Simulation summary

## tetragonal ordered Sr1.5Ca0.5MnO4 (P4mm)
HSE results
computed lowest direct bandgap: 2.39 eV

## C9H10N2O4S (P21)
r2SCAN+rVV10 results
nearest-neighbour H–N distance: 1.01 angstrom
nearest-neighbour C–H distance: 1.08 angstrom
nearest-neighbour C–O distance: 1.23 angstrom
minimum C–C interatomic distance: 1.37 angstrom
nearest-neighbour C–S distance: 1.71 angstrom

## Li2TiV3O8 (R-3m)
r2SCAN+U results
imaginary part of the interband dielectric function at 3 eV: 0.25
imaginary part of the interband dielectric function at 5 eV: 3.3

## tetragonal TaNb14Sn (P4/mmm)
r²SCAN results
Fermi-level density of states: 1.14 per eV per atom

## hexagonal ThZn2 (P6/mmm)
r²SCAN results
main component Vzz of the EFG tensor at Th: 11.1 ×10²¹ V/m²
Th-site field-gradient asymmetry parameter: 0.00
Th NQCC (absolute value): 831 MHz
highest Th NQR frequency: 249 MHz
main component Vzz of the EFG tensor at Zn: 4.91 ×10²¹ V/m²
Zn-site field-gradient asymmetry parameter: 0.00

## monoclinic NaNi(SO4)2 (C2/m)
r2SCAN+U results
atomic volume: 12.0 Å3/atom

## orthorhombic BaLaZn4 (Imm2)
r²SCAN results
main component Vzz of the EFG tensor at Ba: -5.25 ×10²¹ V/m²
Ba-site field-gradient asymmetry parameter: 0.03
Ba NQCC (absolute value): 30.0 MHz
highest Ba NQR frequency: 15.0 MHz
main component Vzz of the EFG tensor at La: -6.60 ×10²¹ V/m²
La-site field-gradient asymmetry parameter: 0.79

## C4H6B12Cs2I12N2 (C2/m)
r2SCAN+rVV10 results
⟨V_Bader⟩(Cs): 40.5 Å³
⟨V_Bader⟩(B): 7.2 Å³
⟨V_Bader⟩(C): 10.9 Å³
⟨V_Bader⟩(N): 23.0 Å³
⟨V_Bader⟩(H): 7.2 Å³
⟨V_Bader⟩(I): 47.4 Å³

## orthorhombic ZnVO3 (Pnma)
r2SCAN+U results
mean Bader charge on zinc atoms: 1.38 e
mean Bader charge on vanadium atoms: 2.23 e
mean Bader charge on oxygen atoms: -1.20 e

## tetragonal La2MgSn (P4/mmm)
r²SCAN results
per-atom electron population of the occupied La(5d) states: 2.4
normalized first moment of the occupied La 5d projected density of states about EF: -1.51 eV
per-atom electron population of the occupied La(4f) states: 0.1
normalized first moment of the occupied La 4f projected density of states about EF: -0.98 eV
per-atom electron population of the occupied Sn(5s) states: 1.4
normalized first moment of the occupied Sn 5s projected density of states about EF: -7.14 eV

## monoclinic TiVO4 (P2_1/c)
r2SCAN+U results
me*: 4.00 m0

## triclinic C24H26N6O4 (P-1)
r2SCAN+rVV10 results
per-atom electron population of the occupied N(2p) states: 3.4
centre of gravity of the occupied N 2p states with respect to the top of the valence band: -4.62 eV

## orthorhombic Ba2AgF8 (Immm)
r²SCAN results
⟨V_Bader⟩(Ag): 14.6 Å³
⟨V_Bader⟩(Ba): 22.3 Å³
⟨V_Bader⟩(F): 13.7 Å³

## monoclinic CaIrZnSn (C2/m)
r²SCAN results
per-atom electron population of the occupied Ir(5d) states: 8.5
normalized first moment of the occupied Ir 5d projected density of states about EF: -2.43 eV
per-atom electron population of the occupied Zn(3d) states: 10
normalized first moment of the occupied Zn 3d projected density of states about EF: -7.18 eV
per-atom electron population of the occupied Sn(5s) states: 1.5
normalized first moment of the occupied Sn 5s projected density of states about EF: -7.69 eV

## C17H16N2S (P-1)
r2SCAN+rVV10 results
nearest-neighbour C–H distance: 1.08 angstrom
nearest-neighbour C–N distance: 1.16 angstrom
minimum C–C interatomic distance: 1.36 angstrom
nearest-neighbour C–S distance: 1.70 angstrom

## monoclinic Rb2KMoO4 (C2)
HSE results
maximum absolute local magnetic moment on Mo (atomic-sphere integration): 0.40 Bohr magnetons

## trigonal HfTaCAs (P-3m1)
r²SCAN results
ΔHf: -0.92 eV atom⁻¹

## triclinic Li6ReO6 (P-1)
r²SCAN results
me*: 4.20 m0

## rhombohedral FrSbO3 (R-3)
r2SCAN+rVV10 shifted to the HSE06 gap results
static refractive index n(0): 1.75
high-frequency relative permittivity: 3.05
index of refraction at 589 nm: 1.78
Δn (long-wavelength limit): 0.006
double refraction for 589 nm light: 0.007
Vd: 38

## rhombohedral KCePo2 (R-3m)
r2SCAN+rVV10 results
electron DOS effective mass: 22 m0
effective conduction band density of states (300 K): 2.6e+21 cm⁻³
E(next same-spin CB) − E(lowest CB): 0.00 eV
valence-band density-of-states effective mass: 28 m0
valence band effective density of states Nv at 300 K: 3.7e+21 cm⁻³
energy separation to the next valence band of the same spin: 0.49 eV

## hexagonal Sr3PtIn3Ge2 (P-62m)
r²SCAN results
nearest-neighbour Pt–In distance: 2.92 angstrom
nearest-neighbour In–Ge distance: 2.95 angstrom
nearest-neighbour Sr–Pt distance: 3.15 angstrom

## tetragonal LaMnO4 (I4_1/amd)
r2SCAN+U results
electron DOS effective mass: 8.6 m0
effective conduction band density of states (300 K): 6.4e+20 cm⁻³
E(next same-spin CB) − E(lowest CB): 0.36 eV
mh: 2.4 m0
valence-band density-of-states effective mass: 5.4 m0
valence band effective density of states Nv at 300 K: 3.2e+20 cm⁻³

## Fr3YF7 (Cm)
r²SCAN results
electron DOS effective mass: 2.9 m0
effective conduction band density of states (300 K): 1.2e+20 cm⁻³
mh: 4.3 m0
valence-band density-of-states effective mass: 7.2 m0
valence band effective density of states Nv at 300 K: 4.8e+20 cm⁻³
energy separation to the next valence band of the same spin: 0.08 eV

## tetragonal Tb2Au2Sn (P4/mbm)
r²SCAN results
per-atom electron population of the occupied Tb(5d) states: 2.2
normalized first moment of the occupied Tb 5d projected density of states about EF: -2.86 eV
per-atom electron population of the occupied Au(5d) states: 9.5
normalized first moment of the occupied Au 5d projected density of states about EF: -5.32 eV
per-atom electron population of the occupied Sn(5s) states: 1.5
normalized first moment of the occupied Sn 5s projected density of states about EF: -7.51 eV